r²SCAN+rVV10 with HSE06 band edges gives the Si_i defect in CdTe (remark: a charge may not be stable; a lower state may be missing; the guest may have taken a host atom's site; spin-orbit coupling matters here, and is left out; an unsure finite-size correction) a transition level above valence band (+4/+2) of 0.03 eV and a transition level below conduction band (+4/+2) of 1.54 eV.
HSE predicts that the Si_i defect in ordered Ga0.5Al0.5Sb in P-4m2 (an ordered alloy) (remark: a lower state may be missing; spin-orbit coupling matters here, and is left out; this method missed its lab check) has a transition level above valence band (+2/0) of 0.62 eV and a transition level below conduction band (+2/0) of 0.47 eV.